Computed values

Formula  Space group  Case  Functional  Mean isomer shift against CaSnO3 or SnO2 [mm/s]
Ga1 La2 Pt4 Sn3  P-4m2  119Sn Mössbauer spectrum  r2SCAN meta-GGA  1.57
Cu1 Pd3 Sn4 Sr2  P-4m2  119Sn Mössbauer spectrum  r2SCAN meta-GGA  1.86